Calculated properties

| Formula | Symmetry | Theory | Computed band gap [eV] |
|---|---|---|---|
| AlInSc₂N₄ | C2/m | HSE06 | 2.8 |
| SnInI₂Br | Cm | v2-sregTM | 1.5 |